Computed values

Zn at the (10-12)[1-210] symmetric tilt grain boundary of hcp Ru, one solute per 0.69 nm² of boundary area / r²SCAN (remark: only its sign was checked against measurements) / change in Griffith work of interfacial separation per solute atom (Rice-Wang, negative if embrittling), solute at the energetically preferred site on either fracture surface: -1.16 eV / change in ideal work of separation per area, solute in its most stable free-surface site on either side: -0.27 J m⁻²
Si, interstitial N adjacent to Bi on a lattice site (Nᵢ–Bi(Si)), Cs geometry, charge q = +2 / PBEsol at r²SCAN's lattice / average N–Si bond length (2 bonds of the defect N, 64-site supercell, single k-point): 1.730 Å
gaseous MoCpCl2⁻, anion of: dichloro(cyclopentadienyl)molybdenum / ωB97M-V//ωB97X-D3(BJ) / multiplicity of the most stable spin state: 3
Cu/Rh(111) (single adatom), not reacted with the substrate / PBEsol (remark: the same calculation in r2SCAN+rVV10 missed its lab check) / binding energy relative to the free atom (positive = bound): 3.43 eV
a-SiOC with 9% C and no H, with a single Ru interstitial, averaged over the lowest-energy site in each cell / r²SCAN (remark: not checked against measurements; the glass is a bond-switching model; inside a band) / trap level Et − Ev (3+/2+): -0.36 eV
amorphous InGaZnO4 of low density (4.75 g/cm³), O atom (bonded to 2 Ga and 1 Zn; 3.29 Å from the defect) at an O vacancy holding two H (charge +2; as one H on metal and a hydroxyl; the missing O was bonded to 1 Ga and 2 Zn; nearest metals Ga at 1.8 Å, Zn at 2.5 Å, Zn at 2.8 Å, In at 3.1 Å and Ga at 3.7 Å) / r²SCAN (remark: not checked against measurements; a learned potential made the glass; without the cell's charged background, about 0.2 eV higher per unit of positive charge; with the core hole its sign may differ) / O 1s binding energy shift without final-state effects, relative to the O average in the defect-free film: 0.14 eV / change in the atom's initial-state O 1s binding energy on introducing the defect: 0.09 eV
ZrO₂ + 3.12 at.% Ca (cation basis), orthorhombic Pbca, antipolar, with 1.56% of O sites empty to balance the dopant charge, stress-free, Zr₃₁CaO₆₃ SQS supercell, one configuration / HSE06 on r²SCAN+rVV10 geometries (remark: not checked against measurements) / total energy relative to the ferroelectric orthorhombic phase (Pca21): -6.3 meV per formula unit
SiO₂ (amorphous, ordinary density, from bond switching), one CO molecule, at one supercell's bottleneck, ringed by 7 Si and 7 O atoms and centred 2.18 Å from the nearest atom of the empty host, with a closest C–O contact of 2.46 Å / r²SCAN on r²SCAN+rVV10 geometries (remark: not checked against measurements; the glass is a bond-switching model) / percolation barrier for permeation through the glass, measured from the free gas: 1.20 eV / bottleneck energy of the easiest diffusion path through the glass, relative to the most stable site: 1.31 eV
La+Ta co-substituted Hf₀.₅Zr₀.₅O₂ with the tetragonal P42/nmc structure (cation-site fractions: 3.12% La, 3.12% Ta), stress-free, Hf₁₅Zr₁₅LaTaO₆₄ SQS supercell, one configuration / HSE06 on r²SCAN+rVV10 geometries (remark: not checked against measurements) / theoretical Eg (counting any defect levels): 5.57 eV
the aqueous oxidation of the Ge-Si bond of GeH(GeH3)(SiH3)-SiH3 (a cluster model of SiGe) by peracetic acid, 3 further explicit waters, etchant at 1 mol/L, one-step oxidation / ωB97M-V/SMD//B3LYP-D4 (remark: this method missed its lab check; the change with temperature is unreliable; ωB97M-V's barriers for Ge and SiGe are far above those from measured etch rates) / effective activation Gibbs energy at 80 °C (maximum rise above the lowest preceding minimum, reactants included): 120.7 kJ/mol / log10(k_Eyring/s⁻¹) per bond at 80 °C with 1 mol/L etchant: -5.0
conversion of [Mn(H₂O)₆]²⁺ to [Mn(C₂H₈N₂)(H₂O)₄]²⁺ in water with uptake of one C₂H₈N₂ and loss of 2 H₂O, ligand, in any protonation state: ethylenediamine / r²SCAN-D4/SMD//B3LYP-D4 with no outer waters (remark: the same calculation in ωB97M-V/SMD missed its lab check; the method's mean absolute error on like measurements is 8.8 log units) / log10 K_assoc at T = 25 °C: 8.5
TiB₂ [P6/mmm], W diffusion via vacancies, Ti-substitutional, in a pair with V_Ti, rich limits at Δμi = 0 or zero vacancy formation energy, whichever is reached first, without other compounds / PBEsol on r²SCAN geometries (remark: the same calculation in r2SCAN missed its lab check; may not be converged with the cell's size; diffusion in real samples may be far faster) / Q with thermal equilibrium vacancies (Ti-rich limit): 13.00 eV / Q with thermal equilibrium vacancies (B-rich limit): 9.61 eV